Computed values

- amorphous SiOCN containing 11 atomic percent hydrogen (modeled as Si40O40N18C10H14), reaction Si-C + HF → Si-F + H-C of one molecule with one Si-C bond, at one 1.86 Å bond picked as typical, with the attacked Si bonded to 2 O, 1 N and 1 C, and the leaving C to 2 H and 2 Si at angles of 109°, 110° and 112° to the bond, in the product: r2SCAN+rVV10 (remark: the glass is a bond-switching model) Si···C separation of the attacked centre and the leaving atom 3.16 angstrom, Si–F_mol distance at the attacked Si 1.62 angstrom, d(F_molecule–H_transferred) 2.11 angstrom, d(C_leaving–H_transferred) 1.08 angstrom
- hydrogenated amorphous silicon carbon nitride (SiCN:H) with 21 at.% H (model composition Si46N32C26H28), reaction Si-C + NH3 → Si-NH2 + H-C of one molecule with one Si-C bond, unreacted molecule next to one representative bond, d(Si–C) = 1.9 Å, attacked Si bound to 2 N + 2 C, leaving C to 2 H + 2 Si, angles to the bond at C = 107°, 110°, 112°: r2SCAN+rVV10 (remark: the glass is a bond-switching model; other bonds change too) Si···C separation of the attacked centre and the leaving atom 1.97 angstrom, Si–N_mol distance at the attacked Si 3.09 angstrom, d(N_molecule–H_transferred) 1.01 angstrom, d(C_leaving–H_transferred) 1.72 angstrom
- hydrogenated amorphous silicon carbide (SiC:H) with 42% H (modelled as Si40C44H60), reaction Si-C + H2O → Si-OH + H-C of one molecule with one Si-C bond, at one 1.86 Å bond picked as typical, with the attacked Si bonded to 1 H and 3 C, and the leaving C to 4 Si at angles of 95°, 104° and 109° to the bond, with the molecule beside it, before it reacts: r2SCAN+rVV10 (remark: the glass is a bond-switching model) Si···C separation of the attacked centre and the leaving atom 1.86 angstrom, Si–O_mol distance at the attacked Si 4.43 angstrom, d(O_molecule–H_transferred) 0.97 angstrom, d(C_leaving–H_transferred) 3.89 angstrom
- OSG (SiCOH) with two methyl groups per three Si atoms (modeled as Si27C18O45H54), reaction Si-CH3 + H2O → Si-OH + CH4 of one molecule with one Si-CH3 bond, unreacted molecule next to one representative bond, d(Si–C) = 1.83 Å, attacked Si bound to 3 O + 1 C, leaving C to 3 H + 1 Si, angles to the bond at C = 108°, 111°, 113°: r2SCAN+rVV10 (remark: the glass is a bond-switching model) Si···C separation of the attacked centre and the leaving atom 1.83 angstrom, Si–O_mol distance at the attacked Si 3.35 angstrom, d(O_molecule–H_transferred) 0.97 angstrom, d(C_leaving–H_transferred) 4.36 angstrom
- hydrogenated amorphous silicon carbonitride (SiCN:H) with 39% H (modelled as Si36N22C28H54), reaction Si-C + H2S → Si-SH + H-C of one molecule with one Si-C bond, at one 1.9 Å bond picked as typical, with the attacked Si bonded to 1 N and 3 C, and the leaving C to 1 H and 3 Si at angles of 104°, 110° and 121° to the bond, with the molecule beside it, before it reacts: r2SCAN+rVV10 (remark: the glass is a bond-switching model) Si···C separation of the attacked centre and the leaving atom 1.90 angstrom, Si–S_mol distance at the attacked Si 3.29 angstrom, d(S_molecule–H_transferred) 1.34 angstrom, d(C_leaving–H_transferred) 3.03 angstrom
- amorphous silicon oxycarbide with 9% C and no H (modelled as Si42C10O64), reaction Si-C + H2O → Si-OH + H-C of one molecule with one Si-C bond, at one 1.89 Å bond picked as typical, with the attacked Si bonded to 2 O and 2 C, and the leaving C to 4 Si at angles of 84°, 103° and 112° to the bond, in the product: r2SCAN+rVV10 (remark: the glass is a bond-switching model) Si···C separation of the attacked centre and the leaving atom 2.97 angstrom, Si–O_mol distance at the attacked Si 1.66 angstrom, d(O_molecule–H_transferred) 3.45 angstrom, d(C_leaving–H_transferred) 1.11 angstrom
- amorphous SiBCN containing 8 atomic percent hydrogen (modeled as Si28B24N54C8H10), reaction Si-C + H2O → Si-OH + H-C of one molecule with one Si-C bond, unreacted molecule next to one representative bond, d(Si–C) = 1.9 Å, attacked Si bound to 2 N + 2 C, leaving C to 2 B + 2 Si, angles to the bond at C = 95°, 115°, 130°: r2SCAN+rVV10 (remark: the glass is a bond-switching model) Si···C separation of the attacked centre and the leaving atom 1.89 angstrom, Si–O_mol distance at the attacked Si 3.82 angstrom, d(O_molecule–H_transferred) 0.98 angstrom, d(C_leaving–H_transferred) 4.36 angstrom
- organosilicate glass (SiCOH) with 25% of the bridging O atoms replaced by CH2 (Si32C16O48H32 supercell), reaction Si-C + H2 → Si-H + H-C of one molecule with one Si-C bond, in the product state for a single 1.86 Å bond selected for its low transition-state energy, attacked Si coordinated by 1 O and 3 C, leaving C by 2 H and 2 Si at 99°, 107° and 132° to that bond: r2SCAN+rVV10 (remark: the glass is a bond-switching model) Si···C separation of the attacked centre and the leaving atom 3.18 angstrom, d(Si–H) between the attacked atom and the attacking atom from the molecule 1.48 angstrom, H···H distance (attacking atom of the molecule to transferred atom) 2.34 angstrom, d(C_leaving–H_transferred) 1.09 angstrom
- organosilicate glass (SiCOH) with one methyl group to each Si (modelled as Si22C22O33H66), reaction Si-CH3 + HCl → Si-Cl + CH4 of one molecule with one Si-CH3 bond, at one 1.84 Å bond picked as typical, with the attacked Si bonded to 3 O and 1 C, and the leaving C to 3 H and 1 Si at angles of 110°, 111° and 112° to the bond, with the molecule beside it, before it reacts: r2SCAN+rVV10 (remark: the glass is a bond-switching model) Si···C separation of the attacked centre and the leaving atom 1.84 angstrom, Si–Cl_mol distance at the attacked Si 4.02 angstrom, d(Cl_molecule–H_transferred) 1.29 angstrom, d(C_leaving–H_transferred) 3.90 angstrom
- organosilicate glass (SiCOH) with one methyl group to three Si (modelled as Si30C10O55H30), reaction Si-CH3 + H2 → Si-H + CH4 of one molecule with one Si-CH3 bond, at one 1.84 Å bond picked as typical, with the attacked Si bonded to 3 O and 1 C, and the leaving C to 3 H and 1 Si at angles of 111°, 111° and 111° to the bond, with the molecule beside it, before it reacts: r2SCAN+rVV10 (remark: the glass is a bond-switching model) Si···C separation of the attacked centre and the leaving atom 1.84 angstrom, d(Si–H) between the attacked atom and the attacking atom from the molecule 4.49 angstrom, H···H distance (attacking atom of the molecule to transferred atom) 0.74 angstrom, d(C_leaving–H_transferred) 3.38 angstrom